In the lab, Fe5Ge3 (B8_2, P63/mmc) shows an ordered moment of 1.9 μB (for Fe, 0 K, 2d site). At the r²SCAN level, Fe5Ge3 (Cmcm) shows a largest on-site spin moment (sphere-integrated) of 2.82 μB and an energy change from the most favourable altermagnetic order to the most favourable competing order of -198 meV per magnetic atom. According to r²SCAN, intermetallic Ce3PdIn11 (No. 123) has a largest on-site spin moment (sphere-integrated) of 0.98 μB. At the r2SCAN+rVV10 level, Br2I4Rb2Tc (No. 12) shows a largest on-site spin moment (sphere-integrated) of 2.21 μB. According to r2SCAN+rVV10, Na2BaU2S7 (sodium barium uranium sulfide) (No. 139) has a largest on-site spin moment (sphere-integrated) of 1.17 μB. According to r²SCAN, MnPt9Ge2 (manganese platinum germanide) (No. 123) has a largest on-site spin moment (sphere-integrated) of 4.20 μB. At the r2SCAN+rVV10 level, BaCmAgPo3 (No. 63) shows a largest on-site spin moment (sphere-integrated) of 6.87 μB and an energy change from the most favourable altermagnetic order to the most favourable competing order of -0.3 meV per magnetic atom. According to r²SCAN, intermetallic Sr2FeGa3 (No. 194) has a largest on-site spin moment (sphere-integrated) of 2.78 μB, a splitting between spin-up and spin-down bands averaged over the top 1 eV of filled states of 0.040 eV, a mean spin splitting ⟨ΔE_s⟩ of the empty bands (lowest 1 eV) of 0.061 eV, a highest degree of spin polarisation of an electric current of 0.0 % and an energy change from the most favourable altermagnetic order to the most favourable competing order of 0.7 meV per magnetic atom. According to r2SCAN+rVV10, La2CoN (lanthanum cobalt nitride) (No. 71) has a largest on-site spin moment (sphere-integrated) of 1.39 μB. At the r²SCAN level, Y2MnFeSi2 (yttrium manganese iron silicide) (No. 115) shows a largest on-site spin moment (sphere-integrated) of 3.33 μB. At the r²SCAN level, La2MnAuN (P4/mmm) shows a largest on-site spin moment (sphere-integrated) of 2.96 μB. At the r²SCAN level, Sc2Mn12P7 (P-6) shows a largest on-site spin moment (sphere-integrated) of 3.58 μB. At the r2SCAN+U level, NiPt2F8 (nickel platinum fluoride) (No. 12) shows a largest on-site spin moment (sphere-integrated) of 1.73 μB. According to r²SCAN, intermetallic Y3Co7Ga2 (No. 166) has a largest on-site spin moment (sphere-integrated) of 1.83 μB. According to r²SCAN, Co2Ni3As2 (Ibam) has a largest on-site spin moment (sphere-integrated) of 1.07 μB and an energy change from the most favourable altermagnetic order to the most favourable competing order of -27 meV per magnetic atom. According to r²SCAN, intermetallic Cr3FePd12 (No. 123) has a largest on-site spin moment (sphere-integrated) of 3.60 μB. According to r²SCAN, Gd3MgAlS7 (gadolinium magnesium aluminum sulfide) (No. 173) has a largest on-site spin moment (sphere-integrated) of 6.98 μB, a splitting between spin-up and spin-down bands averaged over the top 1 eV of filled states of 0.009 eV, a mean spin splitting ⟨ΔE_s⟩ of the empty bands (lowest 1 eV) of 0.005 eV and an energy change from the most favourable altermagnetic order to the most favourable competing order of 0.1 meV per magnetic atom. According to r²SCAN, SrCrIrO6 (strontium chromium iridium oxide) (No. 149) has a largest on-site spin moment (sphere-integrated) of 1.55 μB. According to r²SCAN, intermetallic NbCoGa2 (No. 123) has a largest on-site spin moment (sphere-integrated) of 0.89 μB. At the r2SCAN+U level, LiNiInF6 (lithium nickel indium fluoride) (No. 102) shows a largest on-site spin moment (sphere-integrated) of 1.76 μB and an energy change from the most favourable altermagnetic order to the most favourable competing order of -0.7 meV per magnetic atom. At the r²SCAN level, intermetallic LaScIn (No. 129) shows a largest on-site spin moment (sphere-integrated) of 0.45 μB. At the r2SCAN+rVV10 level, CuO5S2 (No. 15) shows a largest on-site spin moment (sphere-integrated) of 0.60 μB and an energy change from the most favourable altermagnetic order to the most favourable competing order of -0.5 meV per magnetic atom. At the r2SCAN+rVV10 level, Ba2Cu2UTe5 (C2/m) shows a largest on-site spin moment (sphere-integrated) of 2.24 μB. At the r²SCAN level, FePSe (No. 31) shows a largest on-site spin moment (sphere-integrated) of 1.02 μB, a splitting between spin-up and spin-down bands averaged over the top 1 eV of filled states of 0.087 eV, a mean spin splitting ⟨ΔE_s⟩ of the empty bands (lowest 1 eV) of 0.064 eV, a highest degree of spin polarisation of an electric current of 9 % and an energy change from the most favourable altermagnetic order to the most favourable competing order of 4.7 meV per magnetic atom. According to r²SCAN, Mg3MnN3 (Cmcm) has a largest on-site spin moment (sphere-integrated) of 1.61 μB.